bare Mo(110), MoO2Cl2 adsorbed on a full inhibitor layer of 1-hexyne (bound by BuCCH → C6H9* + ½ H2; 5.9 per nm²), 1.54 nm² cell, gas at 10 Pa / transition-state theory on optB88-vdW//r2SCAN+rVV10 (remark: not checked against measurements; with estimated vibrations) / lg θ_eq for molecular adsorption at 400 °C, with no reactions considered: -9.3
amorphous indium gallium zinc oxide with an atomic ratio of In:Ga:Zn = 5:1:6, hydroxyl's H at interstitial H (charge -1; with two electrons trapped on metals) / HSE06 on r2SCAN geometries (remark: such values missed their lab check, which had only other elements; a learned potential made the glass; most sites may ionize in a larger cell; some sites aren't minima in HSE06; most sites include a lasting rearrangement of the glass; most sites are probably less stable than at charge +1) / mean magnitude of the ²H quadrupolar coupling constant C_Q over the 4 sites whose O is bonded to 1 In and 2 Zn: 0.241 MHz